First-principles data

Compound	Space group	Theory	Result
rhombohedral TaNi4	R-3m, No. 166	GGA-PBEsol	lowest zone-center optical phonon frequency (negative if imaginary) 67.01 1/cm
orthorhombic Pd2AuSn	Pmmm, No. 47	PET-MAD-S 1.6 (machine-learned potential)	lowest zone-center optical phonon frequency (negative if imaginary) 43.37 1/cm
trigonal PdAgB2F8	P-3m1, No. 164	SevenNet-l3i5 (machine-learned potential)	lowest zone-center optical phonon frequency (negative if imaginary) -54.16 1/cm
triclinic C6H10Cl4N4Pd	P-1, No. 2	rVV10	lowest zone-center optical phonon frequency (negative if imaginary) 40.99 1/cm
Ga2Al4P3As3	P3m1	MACE-MPA-0 (machine-learned potential)	lowest zone-center optical phonon frequency (negative if imaginary) 45.16 1/cm
Cu2HfS2Se	C2/m	PET-OMAD-S (machine-learned potential)	lowest zone-center optical phonon frequency (negative if imaginary) 48.23 1/cm
Zr2Ta2CN3	Imm2	SevenNet-l3i5 (machine-learned potential)	lowest zone-center optical phonon frequency (negative if imaginary) 89.20 1/cm
monoclinic Sc2Mn2Ga2C	C2/m, No. 12	MACE-MPA-0 (machine-learned potential)	lowest zone-center optical phonon frequency (negative if imaginary) 98.27 1/cm
tetragonal Li2AlGaSe4	I-4, No. 82	GGA-PBEsol	lowest zone-center optical phonon frequency (negative if imaginary) 69.26 1/cm; absorption edge at α = 10 μm⁻¹ 3.092 eV; reflectance R at λ = 589 nm 21.44 %; real part of the complex refractive index at 589 nm 2.725; extinction coefficient κ (λ = 589 nm) 0.000; real part of the complex refractive index at 193 nm 2.129
cubic TiCoCuNi	F-43m, No. 216	HSE	lowest zone-center optical phonon frequency (negative if imaginary) 147.1 1/cm
Sr2ZrO2Te2	I4/mmm	GGA-PBEsol	lowest zone-center optical phonon frequency (negative if imaginary) 62.98 1/cm; absorption edge at α = 10 μm⁻¹ 1.633 eV; reflectance R at λ = 589 nm 31.16 %; real part of the complex refractive index at 589 nm 3.302; extinction coefficient κ (λ = 589 nm) 0.823; real part of the complex refractive index at 193 nm 1.685
monoclinic Mg2V2O7	C2/m, No. 12	r²SCAN	lowest zone-center optical phonon frequency (negative if imaginary) 96.67 1/cm
rhombohedral Cd6ZnS2Se5	R3m, No. 160	PET-OMat-S (machine-learned potential)	lowest zone-center optical phonon frequency (negative if imaginary) 20.09 1/cm
rhombohedral Pb2GeCl6	R-3m, No. 166	rVV10	lowest zone-center optical phonon frequency (negative if imaginary) -75.93 1/cm
tetragonal HfZrGe2As2	P4mm, No. 99	PET-OMAD-S (machine-learned potential)	lowest zone-center optical phonon frequency (negative if imaginary) 80.47 1/cm
tetragonal SrAu4As4	I4/m, No. 87	GGA-PBEsol	lowest zone-center optical phonon frequency (negative if imaginary) 41.24 1/cm